Calculated properties

- rhombohedral aluminum carbide, carriers: electrons, per-atom: 0.1: PBEsol Tc at 0.1 e/atom electron doping 17.7 K, anisotropic Tc at a doping of 0.1 electrons per atom 19.6 K, λ at an electron doping of 0.1 e/atom 0.84, α²F-weighted log-average phonon energy with 0.1 extra electrons per atom 30.5 meV
- Janus SnSeS in P3m1, carriers: electrons, per-atom: 0.1: PBEsol Tc at 0.1 e/atom electron doping 9.5 K, anisotropic Tc at a doping of 0.1 electrons per atom 9.5 K, λ at an electron doping of 0.1 e/atom 0.91, α²F-weighted log-average phonon energy with 0.1 extra electrons per atom 13.3 meV
- hexagonal Ba3AsP2 in P-62m, carriers: electrons, per-atom: 0.1: PBEsol Tc at 0.1 e/atom electron doping 1.2 K, anisotropic Tc at a doping of 0.1 electrons per atom 2.3 K, λ at an electron doping of 0.1 e/atom 0.48, α²F-weighted log-average phonon energy with 0.1 extra electrons per atom 11.6 meV
- rhombohedral NaTbSe2 in R-3m, carriers: electrons, per-atom: 0.1: PBEsol Tc at 0.1 e/atom electron doping 0.0 K, anisotropic Tc at a doping of 0.1 electrons per atom 0.0 K, λ at an electron doping of 0.1 e/atom 0.30, α²F-weighted log-average phonon energy with 0.1 extra electrons per atom 11.3 meV